We ran optB88-vdW//rev-vdW-DF2 on SiH4 adsorbed on Mo(321) precovered with 6.3 Br per nm² (1.11 nm² cell) (remark: the same calculation in rev-vdW-DF2 missed its lab check on clean surfaces; the layer rearranges into a higher form than its reference, and a lower one may exist; an adsorbed state may be short-lived; it may split as it lands) and found that its adsorption energy ΔE_ads (exothermic negative) is -0.57 eV.
We ran HSE06-D3//r²SCAN+rVV10 on SiH(NMe2)3 adsorbed on a free monolayer of WSe2 (coverage 0.66 per nm², intact) (remark: not checked against measurements) and found that its adsorbate binding energy E_b (more negative = stronger binding) is -0.96 eV.
We ran optB88-vdW//rev-vdW-DF2 on Ru(acac)2(CO)2 adsorbed on Al-terminated RuAl(100) precovered with 4.3 C2H5 per nm² (1.61 nm² cell, acac: acetylacetonate) (remark: the same calculation in rev-vdW-DF2 missed its lab check on clean surfaces) and found that its adsorption energy ΔE_ads (exothermic negative) is -1.97 eV.
We ran r²SCAN+rVV10 on N₂/r-TiO₂(110) (clean) (coverage 0.87 per nm², intact) (remark: depends on the slab's thickness) and found that its adsorbate binding energy E_b (more negative = stronger binding) is -0.38 eV.
We ran RPBE//rev-vdW-DF2 on RuCl₄ on CO-precovered Ru(0001) (7.9 CO/nm²) (1.02 nm² cell) (remark: the same calculation in rev-vdW-DF2 missed its lab check on clean surfaces) and found that its adsorption energy ΔE_ads (exothermic negative) is -0.10 eV.
When OH on MgO(111) after fluorination, bearing 13.1 bridging F per square nanometre (coverage 1.09 per nm², intact) is calculated with HSE06-D3//r²SCAN+rVV10 (remark: not checked against measurements), the adsorbate binding energy E_b (more negative = stronger binding) is -0.12 eV.
When atomic Cl adsorbed on Si-terminated CoSi2(111) precovered with 3.4 (EtCp) per nm² (1.49 nm² cell) is calculated with r²SCAN+rVV10//rev-vdW-DF2 (remark: the same calculation in rev-vdW-DF2 missed its lab check on clean surfaces; the layer rearranges into a lower form than its reference), the adsorption energy ΔE_ads (exothermic negative) is -3.00 eV.
When adsorbed C₂H₄ on the Al-terminated ZrAl₃(110) slab in the D0₂₃ structure is calculated with RPBE//rev-vdW-DF2 (remark: the same calculation in rev-vdW-DF2 missed its lab check), the adsorption energy ΔE_ads (exothermic negative) is -0.55 eV and the reaction energy of formation from gaseous CH₄ and gaseous H₂ is 1.88 eV.
We ran optB88-vdW//rev-vdW-DF2 on H₂O adsorbed on the Al-terminated NiAl(100) surface (remark: the same calculation in rev-vdW-DF2 missed its lab check) and found that its adsorption energy ΔE_ads (exothermic negative) is -0.87 eV.
We ran rev-vdW-DF2//r²SCAN+rVV10 on EtSH adsorbed on fluorinated wurtzite ZnO(0001), with 5.6 bridging F per nm² (coverage 0.92 per nm², intact) (remark: not checked against measurements; the slab has an unscreened polarization field; a bond of the surface opens) and found that its adsorbate binding energy E_b (more negative = stronger binding) is -1.04 eV.
We ran rev-vdW-DF2 on SiCl₄(ads) on TaSi₂(101̄2) (Si-term., 6.5 CH₃/nm² preadsorbed) (1.53 nm² cell) (remark: this method missed its lab check on clean surfaces; the surface itself rearranges) and found that its adsorption energy ΔE_ads (exothermic negative) is -0.35 eV and its coverage-induced change in adsorption energy from the clean surface (positive if weaker) is 0.06 eV.
When the SiH₃N(CH₃)₂/NiSi(111) adsorption system (Ni/Si-terminated, 8.6 CO/nm² preadsorbed) (1.16 nm² cell) is calculated with rev-vdW-DF2 (remark: this method missed its lab check on clean surfaces; the surface itself rearranges), the adsorption energy ΔE_ads (exothermic negative) is -0.47 eV.